Rh2As (space group Fm-3m); PBEsol, quasi-harmonic to first order; mean linear thermal expansivity at room temperature calculated with the PBEsol functional 7.9 10⁻⁶/K; DFT-PBEsol average linear TEC in the range 300–1000 K 8.4 10⁻⁶/K; mode-averaged Grüneisen parameter at room temperature calculated with the PBEsol functional 1.98; thermal pressure coefficient αK_T at room temperature (PBEsol) 5.06 MPa/K